Computed values

scalar-relativistic Hartree-Fock run on an isolated pair of neutral B and Hg atoms, lowest electronic state found, classical scattering by the repulsive part of the potential, by centre-of-mass energy (remark: not checked against measurements) finished: MTCS at 100 eV = 2.75 Å², MTCS at 300 eV = 1.60 Å², MTCS at 1000 eV = 0.773 Å², MTCS at 3000 eV = 0.349 Å²
scalar-relativistic r²SCAN run on neutral Al atom interacting with a neutral Hg atom in vacuum, energies in the center-of-mass system, classical scattering by the repulsive branch of the lowest state identified (remark: not checked against measurements) finished: MTCS at 100 eV = 4.09 Å², MTCS at 300 eV = 2.52 Å², MTCS at 1000 eV = 1.30 Å², MTCS at 3000 eV = 0.652 Å²
scalar-relativistic ωB97M-V run on neutral As atom interacting with a neutral Pb atom in vacuum, energies in the center-of-mass system, classical scattering by the repulsive branch of the lowest state identified (remark: not checked against measurements) finished: MTCS at 100 eV = 5.03 Å², MTCS at 300 eV = 3.27 Å², MTCS at 1000 eV = 1.88 Å², MTCS at 3000 eV = 1.03 Å²
scalar-relativistic ωB97M-V run on neutral Pd atom interacting with a neutral La atom in vacuum, energies in the center-of-mass system, classical scattering by the repulsive branch of the lowest state identified (remark: not checked against measurements) finished: MTCS at 100 eV = 5.08 Å², MTCS at 300 eV = 3.44 Å², MTCS at 1000 eV = 2.01 Å², MTCS at 3000 eV = 1.09 Å²
scalar-relativistic ωB97M-V run on an isolated pair of neutral Ni and Cd atoms, lowest electronic state found, classical scattering by the repulsive part of the potential, by centre-of-mass energy (remark: not checked against measurements) finished: MTCS at 100 eV = 4.31 Å², MTCS at 300 eV = 2.69 Å², MTCS at 1000 eV = 1.45 Å², MTCS at 3000 eV = 0.784 Å²
scalar-relativistic MP2 run on neutral Al atom interacting with a neutral Ba atom in vacuum, energies in the center-of-mass system, classical scattering by the repulsive branch of the lowest state identified (remark: not checked against measurements; less sure, as one determinant describes the pair poorly) finished: MTCS at 3000 eV = 0.586 Å²
scalar-relativistic r²SCAN run on neutral H atom interacting with a neutral Ca atom in vacuum, energies in the center-of-mass system, classical scattering by the repulsive branch of the lowest state identified (remark: not checked against measurements) finished: MTCS at 100 eV = 0.831 Å², MTCS at 300 eV = 0.351 Å², MTCS at 1000 eV = 0.102 Å², MTCS at 3000 eV = 0.0267 Å²
scalar-relativistic MP2 run on an isolated pair of neutral Nb and Sb atoms, lowest electronic state found, classical scattering by the repulsive part of the potential, by centre-of-mass energy (remark: not checked against measurements; less sure, as one determinant describes the pair poorly) finished: MTCS at 100 eV = 5.45 Å², MTCS at 300 eV = 3.40 Å², MTCS at 1000 eV = 1.88 Å², MTCS at 3000 eV = 1.02 Å²
scalar-relativistic LDA run on an isolated pair of neutral Te and Pt atoms, lowest electronic state found, classical scattering by the repulsive part of the potential, by centre-of-mass energy (remark: not checked against measurements) finished: MTCS at 100 eV = 5.62 Å², MTCS at 300 eV = 3.79 Å², MTCS at 1000 eV = 2.20 Å², MTCS at 3000 eV = 1.24 Å²
scalar-relativistic LDA run on neutral B atom interacting with a neutral Cd atom in vacuum, energies in the center-of-mass system, classical scattering by the repulsive branch of the lowest state identified (remark: not checked against measurements) finished: MTCS at 100 eV = 2.46 Å², MTCS at 300 eV = 1.41 Å², MTCS at 1000 eV = 0.656 Å², MTCS at 3000 eV = 0.280 Å²
scalar-relativistic PBE0 run on neutral S atom interacting with a neutral Fe atom in vacuum, energies in the center-of-mass system, classical scattering by the repulsive branch of the lowest state identified (remark: not checked against measurements) finished: MTCS at 100 eV = 2.91 Å², MTCS at 300 eV = 1.77 Å², MTCS at 1000 eV = 0.901 Å², MTCS at 3000 eV = 0.419 Å²
scalar-relativistic PBE0 run on neutral Sr atom interacting with a neutral Y atom in vacuum, energies in the center-of-mass system, classical scattering by the repulsive branch of the lowest state identified (remark: not checked against measurements) finished: MTCS at 100 eV = 5.16 Å², MTCS at 300 eV = 3.13 Å², MTCS at 1000 eV = 1.62 Å², MTCS at 3000 eV = 0.840 Å²
scalar-relativistic ωB97M-V run on neutral B atom interacting with a neutral Mg atom in vacuum, energies in the center-of-mass system, classical scattering by the repulsive branch of the lowest state identified (remark: not checked against measurements) finished: MTCS at 100 eV = 1.60 Å², MTCS at 300 eV = 0.770 Å², MTCS at 1000 eV = 0.297 Å², MTCS at 3000 eV = 0.0964 Å²
scalar-relativistic PBE0 run on neutral K atom interacting with a neutral Ta atom in vacuum, energies in the center-of-mass system, classical scattering by the repulsive branch of the lowest state identified (remark: not checked against measurements) finished: MTCS at 100 eV = 4.32 Å², MTCS at 300 eV = 2.64 Å², MTCS at 1000 eV = 1.42 Å², MTCS at 3000 eV = 0.736 Å²
scalar-relativistic LDA run on neutral K atom interacting with a neutral Sn atom in vacuum, energies in the center-of-mass system, classical scattering by the repulsive branch of the lowest state identified (remark: not checked against measurements) finished: MTCS at 100 eV = 4.61 Å², MTCS at 300 eV = 2.70 Å², MTCS at 1000 eV = 1.40 Å², MTCS at 3000 eV = 0.689 Å²
scalar-relativistic r²SCAN run on an isolated pair of neutral Mn and Zn atoms, lowest electronic state found, classical scattering by the repulsive part of the potential, by centre-of-mass energy (remark: not checked against measurements) finished: MTCS at 100 eV = 3.48 Å², MTCS at 300 eV = 2.09 Å², MTCS at 1000 eV = 1.08 Å², MTCS at 3000 eV = 0.569 Å²